1. monoclinic PdCo$_{4}$ (C2/m): RPA@PBEsol (remark: doubtful: it includes the strain energy of another functional's geometry) ΔH$_{f}$ -0.01 eV per atom